{"compound": "a-HfO2 with 6.7 surface OH sites per nm²", "system": "band of the bend of OH bonded to two Hf (the 5th highest in wavenumber of 7 such; 2 modes per cell) at the reacting site after the step O-HfCl3* + H2O → O-HfCl2(OH)* + HCl (earlier: HfCl4 binds at O-H and loses Cl as HCl), 1.2 nm² cell", "method": "DFT-PBEsol", "remark": "not checked against measurements; one small patch, and a learned potential made the glass; the product may have lower forms; rough, from few k-points", "IIR per cell (in-plane, x + y) [km/mol]": 290}
{"compound": "clean (0001) surface of ruthenium", "system": "band of the skeletal bend at CH bonded to two C and Ru (mixed with the Ru-C stretch of CH bonded to two C and Ru; the lower in wavenumber of 2 such; 2 modes per cell) at the reacting site before the step C5H5* + H* → CpH (earlier: CpH dissociates at a bond to H), 1.0 nm² cell", "method": "rev-vdW-DF2", "remark": "not checked against measurements", "per-cell infrared absorption intensity for light polarized normal to the surface [km/mol]": 0.1}
{"compound": "pristine Si(001)(2×1)", "system": "band of the antisymmetric deformation of SnH3 bonded to Ge (2 modes per cell) at the reacting site after the step SnH4(g) → SnH3* + H* (at neighbouring atoms of two dimers in one row (bare Ge and bare Ge)), 2.4 nm² cell", "method": "DFT-PBEsol", "remark": "not checked against measurements; the product may have lower forms", "per-cell infrared absorption intensity for light polarized normal to the surface [km/mol]": 1.0}
{"compound": "α-cristobalite SiO2(101) with 4.9 single silanols per nm²", "system": "band of the Si-O stretch of O bonded to Hf and Si (mixed with the Hf-O stretch of O bonded to Hf and Si; one mode per cell) at the reacting site after the step Hf-O-H* + ZrCl4 → Hf-O-ZrCl3* + HCl (earlier: HfCl4 binds at O-H and loses Cl as HCl, then H2O replaces the grafted group's Cl with OH, releasing HCl (three times)), 1.6 nm² cell", "method": "DFT-PBEsol", "remark": "not checked against measurements; the product may have lower forms", "per-cell infrared absorption intensity for light polarized normal to the surface [km/mol]": 210}